Simulation summary

r²SCAN+rVV10 run on Rb1 Rh2 Sb2 [No. 139] finished: density = 6.84 g/cm³, energy above competing phases = -35 meV/atom, cohesive energy = 4.12 eV/atom, states at Fermi level = 0.32 per eV per atom
r²SCAN run on Al3 Co1 Ni4 [No. 65] finished: density = 6.79 g/cm³, energy above competing phases = 31 meV/atom, cohesive energy = 4.77 eV/atom, states at Fermi level = 0.37 per eV per atom
GGA-PBEsol run on HgIn2GeP4 [P-42m] finished: density = 5.47 g/cm³, energy above competing phases = 55 meV/atom, states at Fermi level = 0.02 per eV per atom
r²SCAN run on Nb2 Ni3 Si1 [No. 11] finished: density = 8.16 g/cm³, energy above competing phases = 71 meV/atom, cohesive energy = 5.69 eV/atom, states at Fermi level = 0.79 per eV per atom